{"formula": "diamond cubic Si", "case": "Mn interstitial (Mn_i), charge +1, spin 2, about C3v symmetry, nucleus: Si with 4 Si at 2.35 to 2.43 Å and 1 Mn at 2.78 Å, 2.78 Å from the atom with the most spin, mean of 3 alike", "xc": "r²SCAN on HSE06 geometries", "remark": "the isotropic part lacks core polarization", "isotropic ²⁹Si hyperfine coupling a [MHz]": -2.37, "axial ²⁹Si hyperfine coupling b (A∥ = a + 2b) [MHz]": -0.46}
{"formula": "3C-SiC", "sg": "F-43m", "case": "vacancy of C next to a vacancy of Si, 3C polytype, charge -1, spin 1/2, about Cs symmetry, nucleus: Si with 4 C at 1.83 to 1.91 Å, 1.83 Å from the atom with the most spin", "xc": "DD-PBE0 on HSE06 geometries", "remark": "the isotropic part lacks core polarization", "isotropic ²⁹Si hyperfine coupling a [MHz]": 26.3, "axial ²⁹Si hyperfine coupling b (A∥ = a + 2b) [MHz]": 0.52}
{"formula": "beta-Si3N4", "sg": "P63/m", "case": "vacancy of Si next to interstitial O, charge -3, spin 1/2, about Cs symmetry, nucleus: Si with 4 N at 1.73 to 1.75 Å, 2.86 Å from the atom with the most spin", "xc": "HSE", "remark": "the isotropic part lacks core polarization", "isotropic ²⁹Si hyperfine coupling a [MHz]": 0.88, "axial ²⁹Si hyperfine coupling b (A∥ = a + 2b) [MHz]": -0.67}
{"formula": "α-quartz SiO2", "case": "Si vacancy (V_Si), charge -1, spin 1/2, about C1 symmetry, nucleus: Si with 4 O at 1.61 to 1.64 Å, 1.64 Å from the atom with the most spin", "xc": "DD-PBE0 on HSE06 geometries", "remark": "this charge is never the stable one; the isotropic part lacks core polarization", "isotropic ²⁹Si hyperfine coupling a [MHz]": 42.6, "axial ²⁹Si hyperfine coupling b (A∥ = a + 2b) [MHz]": -1.13}
{"formula": "Si2N2O", "sg": "Cmc21", "case": "Sn on the Si site (Sn_Si), charge -1, spin 1/2, about C1 symmetry, nucleus: Si with 1 O at 1.61 Å and 3 N at 1.66 to 1.75 Å, 3.07 Å from the atom with the most spin", "xc": "DD-PBE0 on HSE06 geometries", "remark": "this charge is never the stable one; the isotropic part lacks core polarization", "isotropic ²⁹Si hyperfine coupling a [MHz]": 6.01, "axial ²⁹Si hyperfine coupling b (A∥ = a + 2b) [MHz]": -1.38}